First-principles data

[PBE] trigonal AsB₂Sb [#156], (11-20) surface plane, film thickness 3.6 Å: mean NN distance = 2.034 Å, vertical distance between the film's topmost and bottommost nuclei = 2.294 Å, separation of the closest pair of atoms = 1.979 Å